Computed values

At the r2SCAN+rVV10 level, a surface C atom (bonded to 3 Si, and to C of the adsorbate; level with the adsorbate-free surface's top heavy atom) beside intact adsorbed acetylacetone (enol) on bare 4H-SiC(11-20) (coverage = 0.93/nm2) (remark: at best metastable, as a reacted form is lower) shows a C-Si bond length (min) of 1.83 Å, a distance from C to its farthest bonded Si neighbor of 1.90 Å and a C–C bond length to the adsorbate of 1.62 Å.

According to r2SCAN + Landauer transport, magnesium at a coherent Σ3 (111)[1-10] twin boundary in face-centered cubic aluminum (replacing Al, 7.24 solute atoms per nm²) (remark: this method missed its lab check on pure metals' clean boundaries; the solute hardly binds there; the solute's site lies off the boundary plane; may not be converged) has a change in specific resistance relative to the clean grain boundary of 0.067 fΩ m², a RA of 0.202 fΩ m², an electron reflection coefficient R (mean) of 22.0 % and a Landauer conductance divided by cross-sectional area of 1.089 ×10¹⁵ S/m².

At the r²SCAN level, interstitial H at the coincidence interface of Si-terminated NiSi2(111) with N-terminated TiN(111) (one solute atom per 0.88 nm², matched at 7:12 surface cells, rotated by 10.9°, TiN strained by -2.8% and -2.8%) (remark: not checked against measurements; an idealized interface, with no sites tried inside the TiN; the conductor would break within itself first; the fracture surfaces are metastable) shows an interstitial-solute segregation energy to the NiSi2 fracture surface from bulk NiSi2 (negative for favorable segregation) of -2.62 eV.

At the harmonic transition-state theory on r2SCAN+rVV10//rev-vdW-DF2 level, the reaction Rh(acac)(cod)* → Rh(CH3C(O)CHC(CH2)O)(cod)* + H* on Rh(211) precovered with 1.1 acac per nm² (1.78 nm² cell, acac: acetylacetonate, cod: 1,5-cyclooctadiene) (remark: the same calculation in rev-vdW-DF2 missed its lab check on clean surfaces' barriers; the slab's lower magnetic state isn't used; may be too fast, as any rise to the separated fragments isn't counted) shows a log10 kf(200 °C) in s⁻¹ of 10.0, a log10 kf(300 °C) in s⁻¹ of 10.4, a log10 kf(400 °C) in s⁻¹ of 10.8 and a log₁₀ of the reaction probability per gas-surface collision at 300 °C, without blocking by the layer of 0.0.

According to DD-PBE0 on HSE06 geometries, the hafnium-hydrogen pair (Hf_Al–H_i) in 2H-aluminum nitride (charge +1, spin 1/2, about Cs symmetry, nucleus: N with 4 Al at 1.90 to 1.92 Å and 1 H at 2.05 Å, 2.05 Å from the atom with the most spin, mean of 2 alike) (remark: this charge is never the stable one) has an isotropic hyperfine parameter A_iso of ¹⁴N of 13.2 MHz, a nitrogen-14 anisotropic hyperfine parameter (A∥ − a)/2 of 4.52 MHz, an e²Qq/h (¹⁴N) of 0.38 MHz and a ∫(ρ↑ − ρ↓) dV over the atom's Voronoi cell of 0.082 electrons.

According to HSE06 on r2SCAN geometries, an extra Rh atom in organosilicate glass (SiCOH) with CH2 as a quarter of its bridges (q = +1, midgap Fermi level, mean over the most stable site in each supercell) (remark: not checked against measurements; the glass is a bond-switching model) has an E_sol (ref. free Rh atom) of -0.94 eV.

According to RPBE ΔSCF on r2SCAN+rVV10 geometries, a surface Al atom (bonded to 6 Ni and 2 Al, and to Cl of the adsorbate; 0.1 Å above the adsorbate-free surface's top heavy atom; one of 4 alike) beside intact adsorbed NbCl5 on NiAl(110) (clean surface) (coverage = 1.08/nm2) (remark: its lab check passed, but had no case like this) has a ΔBE(Al 2p3/2) vs. the substrate peak of 0.38 eV.

According to HISS, an antimony-on-lanthanum substitution (SbLa) in hexagonal lanthanum oxide [#164] (total spin moment of 0 μB in the +2 charge state and 1 μB in the +1 charge state, with a metastable structure in the +2 charge state) (remark: one charge is never the lowest (negative U); the host also self-traps holes; such values missed their lab check) has a full width at half maximum of the emission band at 0 K for hole capture at charge +1 of 0.47 eV.

According to HSE06 on r2SCAN geometries, the recoil ejection of H from the surface of clean Si(100)-p(2×2) buckled-dimer surface after addition of 13.5 H atoms per nm² (hydrogen at the very top of the slab, attached through 1 H–Si bond, recoiling perpendicularly outward, 0 K, 1.18 nm² cell) (remark: the same calculation in r2SCAN missed its lab check on differences between elements' cohesive energies) has a neutral H removal energy at frozen geometry of 3.81 eV.

At the r²SCAN level, a Ga atom (bonded to 4 O; 3.19 Å from the defect) at interstitial H (charge -1; as H on metal; nearest metals Ga at 1.6 Å, Zn at 2.6 Å, Ga at 2.8 Å, Zn at 2.9 Å and In at 3.0 Å) in In-Ga-Zn oxide (amorphous, 1:2:1 metal atomic ratio) (remark: such values missed their lab check; a learned potential made the glass; usually not the lowest form at this charge; includes a lasting rearrangement of the glass) shows a gallium-71 quadrupolar coupling C_Q of 26.6 MHz and an electric field gradient asymmetry parameter of 0.68.

According to PBEsol on HSE06 geometries, Y on Al's site next to interstitial O in α-Al2O3 [R-3c] (charge +1, spin 1/2, about C1 symmetry, nucleus: Al with 6 O at 1.79 to 2.09 Å, 2.71 Å from the atom with the most spin) has a ²⁷Al quadrupolar coupling constant of 4.07 MHz and a ∫(ρ↑ − ρ↓) dV over the atom's Voronoi cell of 0.001 electrons.

According to HSE06 ΔSCF on r2SCAN geometries, an aluminum–arsenic divacancy (VAl–VAs) in zinc blende aluminum arsenide [#216] (charge 0, atom: Al with 3 As at 2.39 to 2.41 Å, 3.0 Å from the defect) (remark: such values missed their lab check, which had only other elements; one k-point can split like atoms by about 0.3 eV) has an Al 2p core-level shift (CLS) referenced to the ideal bulk crystal of 0.78 eV.

According to RPBE, the phosphorus-tin pair (PGe–SnGe) in diamond-cubic germanium (C_3v configuration in the +1 charge state, lattice constants fixed at measured values) has an average P–Ge bond length (3 bonds of the defect P, 64-site supercell, single k-point) of 2.402 Å.

At the HSE06 level, a zinc-on-tin substitution (ZnSn) in cassiterite (tin dioxide) (charge +2, spin 2, about C2v symmetry, nucleus: Sn with 6 O at 2.04 to 2.07 Å, 4.71 Å from the atom with the most spin, mean of 2 alike) (remark: a lower, rearranged state exists; the isotropic part lacks core polarization) shows a tin-119 hyperfine tensor eigenvalue with the smallest absolute value of 6.82 MHz, an A(¹¹⁹Sn) principal value (middle in magnitude) of 7.01 MHz and a largest-magnitude ¹¹⁹Sn A-tensor principal component of 7.29 MHz.

According to a mean-field microkinetic model on r2SCAN+rVV10//rev-vdW-DF2 (worse than guessing on published processes), thermal ALD of W on W(110) from WO2Cl2, then Al(CH3)3 (doses: 10 Pa for 2 s then 100 Pa for 10 s, with 5 s purges) (remark: this model missed its lab check; saturation is unsure, as dense layers rebuild the surface; no growth of W, with solid C favoured; that may be false, as this functional puts deposition too far uphill; not yet steady) has a net W deposition per ALD cycle at 400 °C of 0.025 atoms/nm².

At the r²SCAN level, a zirconium-on-tantalum substitution (ZrTa) in hexagonal tantalum disilicide (TaSi2) [#180] shows a net Bader charge of zirconium of 1.32 e, a magnetic moment on the Zr atom of 0 μ_B, a V_rel of 5.6 Å3, a shortest Zr-Si interatomic distance of 2.64 Å and a shortest Zr-Ta interatomic distance of 3.24 Å.